ZnGaAsS (space group R3m, #160) (biaxial ε∥ = -1.6%, (0001) plane) was studied in r2SCAN+D3(BJ)-ATM, where its energy difference ΔE with respect to the unstrained lattice equals 5.898 meV atom⁻¹ and its average of the two in-plane principal stresses (tension taken as positive) equals -2.884 GPa. ScRuC2 (space group P4/nmm) (on the lattice of ScFeC2) was studied in WC, where its density of states N(E) averaged over approximately EF ± 0.2 eV equals 0.466 states/eV per atom.